Computed values

DFT (PBEsol) predicts that Na2MgZnB2N4 (space group C222) has an average electron effective mass of 0.45 m₀.
rVV10 predicts that Mo2SSe2Te (space group R3m) (+2.4% biaxial strain in the (0001) plane) has an average volume per atom of 22.3 Å^3/atom.
HSE06 hybrid DFT predicts that Y4Au3Cd (space group P4/mmm) (on the lattice of Y4Au3Zn) has a theoretical bandgap energy of 0.00 eV.
rVV10 predicts that HfPtSSe3 (space group #156) (remark: without LO-TO splitting) has a highest-frequency Γ mode without LO–TO splitting of 285 cm-1.
DFT (PBEsol) gives Cs3FBr2 (space group #164) an average volume per atom of 38.6 Å^3/atom.
rev-vdW-DF2 predicts that L12 TaCo3 (space group Pm-3m) has a lowest optical-branch frequency at the BZ center (negative for an imaginary mode) of 168.6 cm-1.
HSE06 hybrid DFT predicts that MgCd3Te4 (space group Pmm2) (+3.6% shear strain between [001] and [010]) has a lowest optical-branch frequency at the BZ center (negative for an imaginary mode) of 35.23 cm-1.
RS-DDH predicts that chalcopyrite CuBSe2 (space group #122) (ε_[110] = -3%, uniaxial) has a theoretical bandgap energy of 2.38 eV.